At the LC-ωPBE-D3(BJ)/SMD//B3LYP-D4 level, cleavage of the Si-O bond in Si(CH₂SiH₃)(OH)₂-OSiH₃ by aqueous HF₂⁻, a cluster model for low-k dielectrics and silane monolayers (3 extra explicit H2O, [etchant] = 1 M, associative pathway) (remark: this method missed its lab check) shows a Gibbs free energy of activation ΔG‡ at 25 °C for the greatest climb from the reactants or any previously reached minimum of 64.2 kJ mol⁻¹ and a log10 of the reaction rate per bond in 1/s from the Eyring equation at 25 °C with 1 M etchant of 1.5.
According to ωB97M-V/C-PCM//B3LYP-D4, the aqueous oxidation of the Ge-Ge bond of Ge(OGeH3)2(GeH3)-GeH3 (a cluster model of germanium under its native oxide) by peracetic acid (3 more waters included explicitly, 1 mol dm⁻³ etchant, oxidation proceeds stepwise) (remark: this method missed its lab check; probably too high, as this functional overestimates saddles with a long O-O bond; ωB97M-V's barriers for Ge and SiGe are far above those from measured etch rates) has a Gibbs free energy of activation ΔG‡ at 25 °C for the greatest climb from the reactants or any previously reached minimum of 98.8 kJ mol⁻¹ and a log10 of the reaction rate per bond in 1/s from the Eyring equation at 25 °C with 1 M etchant of -4.5.
At the ωB97M-V/C-PCM//B3LYP-D4 level, HF₂⁻-induced cleavage of the Si-C bond of Si(OH)₃-CH₂F in water (cluster model of an as-deposited or plasma-treated low-k film) (3 extra explicit H2O, [etchant] = 1 M, associative pathway) (remark: this method missed its lab check; B3LYP-D4 and ωB97M-V disagree, so the saddle may be misplaced) shows a Gibbs free energy of activation ΔG‡ at 25 °C for the greatest climb from the reactants or any previously reached minimum of 136.7 kJ mol⁻¹ and a log10 of the reaction rate per bond in 1/s from the Eyring equation at 25 °C with 1 M etchant of -11.2.
At the LC-ωPBE-D3(BJ)/SMD//B3LYP-D4 level, the aqueous cleavage of the Si-Ge bond of Si(OH)2-Ge on an edge of a ten-atom cage cut from silicon and capped with H, as on a (100) face, with Si elsewhere (a cluster model of SiGe) by HF (3 further explicit waters, etchant at 1 mol/L, an alternative to the lowest path found, associative path) (remark: this method missed its lab check; ωB97M-V's barriers for Ge and SiGe are far above those from measured etch rates) shows a Gibbs free energy of activation ΔG‡ at 25 °C for the greatest climb from the reactants or any previously reached minimum of 66.1 kJ mol⁻¹.
According to r2SCAN-D4/SMD//B3LYP-D4, the aqueous cleavage of the Si-C bond of SiF3-CH2SiH3 (a cluster model of SiC or SiCO) by water (helped by NH3) (3 extra explicit H2O, [etchant] = 1 M, associative pathway) (remark: this method missed its lab check) has a Gibbs free energy of activation ΔG‡ at 25 °C for the greatest climb from the reactants or any previously reached minimum of 121.9 kJ mol⁻¹ and a log10 of the reaction rate per bond in 1/s from the Eyring equation at 25 °C with 1 M etchant of -8.6.
At the DLPNO-CCSD(T)/CBS//B3LYP-D4 plus ωB97M-V/SMD solvation level, the cleavage of the Si–Si bond in the Si cluster model SiH₂(SiH₃)-SiH₃ by aqueous HF₂⁻ (2 additional explicit waters, etchant concentration 1 mol/L, associative mechanism, alternative to the lowest-energy path located) (remark: this method missed its lab check) shows a Gibbs free energy of activation ΔG‡ at 25 °C for the greatest climb from the reactants or any previously reached minimum of 120.6 kJ mol⁻¹.
At the LC-ωPBE-D3(BJ)/SMD//B3LYP-D4 level, the aqueous Si–Ge oxidation reaction between HOCl and the SiH₂(GeH₃)–GeH₃ molecular cluster model of SiGe (etchant conc. 1 M, single-step oxidation, 3 added explicit H₂O) (remark: this method missed its lab check; only the oxidant's O transfer was searched, and its Cl transfer may be much faster; ωB97M-V's barriers for Ge and SiGe are far above those from measured etch rates) shows a Gibbs free energy of activation ΔG‡ at 25 °C for the greatest climb from the reactants or any previously reached minimum of 122.9 kJ mol⁻¹ and a log10 of the reaction rate per bond in 1/s from the Eyring equation at 25 °C with 1 M etchant of -8.7.
According to ωB97M-V/C-PCM//B3LYP-D4, the cleavage of the In–As bond by HF in water for the In(OH)₂(H₂O)-AsH₂ cluster model of InAs (explicit solvation by 4 extra H2O, etchant conc. 1 M, alternate mechanism to the lowest found, via initial addition of the new ligand to the metal) (remark: this method missed its lab check; the metal has fewer neighbors than in many solids, so may react far more easily than its film; the metal may hold too few waters; ωB97M-V's barriers on metals are below measured ones) has a Gibbs free energy of activation ΔG‡ at 25 °C for the greatest climb from the reactants or any previously reached minimum of 108.4 kJ mol⁻¹.
At the r2SCAN-D4/SMD//B3LYP-D4 level, the aqueous cleavage of the Si-O bond of Si(C(CH3)3)(OH)2-OSiH3 (a cluster model of a low-k film or a silane's monolayer) by acid hydrolysis with H3O⁺ (3 further explicit waters, etchant at 1 mol/L, associative path) (remark: this method missed its lab check; probably too high, as the hydronium must stay beside the bond) shows a Gibbs free energy of activation ΔG‡ at 25 °C for the greatest climb from the reactants or any previously reached minimum of 102.9 kJ mol⁻¹ and a log10 of the reaction rate per bond in 1/s from the Eyring equation at 25 °C with 1 M etchant of -5.2.
According to ωB97M-V/C-PCM//B3LYP-D4, the cleavage of the Ti–O bond by H₃PO₄ in water for the Ti(OH)₃-OTi(OH)₃ cluster model of TiO₂ (no further explicit solvent waters, etchant at 1 M, metal binds the new group first) (remark: this method missed its lab check; the metal has fewer neighbors than in many solids, so may react far more easily than its film; the metal may hold too few waters; ωB97M-V's barriers on metals are below measured ones; forms with a further bridge, which can be much lower, were left out) has a Gibbs free energy of activation ΔG‡ at 25 °C for the greatest climb from the reactants or any previously reached minimum of 54.1 kJ mol⁻¹ and a log10 of the reaction rate per bond in 1/s from the Eyring equation at 25 °C with 1 M etchant of 3.3.
At the ωB97M-V/C-PCM//B3LYP-D4 level, Ti–O bond cleavage by H₃PO₄ in the titanium silicate cluster model Ti(OSiH₃)₂(OH)-OSiH₃ in aqueous solution (3 additional explicit H₂O, etchant at 1 mol L⁻¹, path starting with binding of the new group at the metal center) (remark: this method missed its lab check; rough, as its top isn't a saddle; the metal has fewer neighbors than in many solids, so may react far more easily than its film; the metal may hold too few waters; ωB97M-V's barriers on metals are below measured ones; forms with a further bridge, which can be much lower, were left out) shows a Gibbs free energy of activation ΔG‡ at 25 °C for the greatest climb from the reactants or any previously reached minimum of 58.9 kJ mol⁻¹ and a log10 of the reaction rate per bond in 1/s from the Eyring equation at 25 °C with 1 M etchant of 2.5.
According to LC-ωPBE-D3(BJ)/SMD//B3LYP-D4, F⁻-induced Ge–N scission under aqueous conditions in the GeF₃-NH₂ cluster model of an oxidized germanium nitride surface (3 extra explicit H2O, [etchant] = 1 M, associative pathway) (remark: this method missed its lab check) has a Gibbs free energy of activation ΔG‡ at 25 °C for the greatest climb from the reactants or any previously reached minimum of 75.4 kJ mol⁻¹ and a log10 of the reaction rate per bond in 1/s from the Eyring equation at 25 °C with 1 M etchant of -0.4.